With HSE06 on r2SCAN geometries, we obtain for an O atom (bonded to 1 In and 2 Ga; 3.16 Å from the defect) at an O vacancy holding one H (charge -1; as H on metal; the missing O was bonded to 3 In and 1 Ga; nearest metals In at 2.1 Å, In at 2.3 Å, Ga at 2.4 Å, In at 2.6 Å and Ga at 3.7 Å) in amorphous form of InGaZnO4 (remark: such values missed their lab check; a learned potential made the glass; metals trap two of the electrons, and in HSE06 such forms are almost never as stable as charge +1) a ¹⁷O NMR quadrupolar coupling parameter C_Q of 5.78 MHz.